amorphous HfO2 with 6.7 OH per nm², bis(tert-butylimido)bis(dimethylamido)molybdenum adsorbed, 2.39 nm² cell, gas at 10 Pa / transition-state theory on rev-vdW-DF2//r2SCAN+rVV10 (remark: not checked against measurements; one patch of a glass that a learned potential made) / log10(θ) at adsorption-desorption equilibrium for the intact molecule, 250 °C, reactions ignored -8.9
bare Cu(111) surface, tricarbonyl(trimethylenemethane)ruthenium adsorbed on a full inhibitor layer of isopropanol (bound by iPrOH → C3H7O* + ½ H2; 3.4 per nm²), 10 Pa gas pressure, 1.48 nm² cell / transition-state theory on optB88-vdW//r2SCAN+rVV10 (remark: not checked against measurements; with estimated vibrations) / log10(θ) at adsorption-desorption equilibrium for the intact molecule, 250 °C, reactions ignored -8.0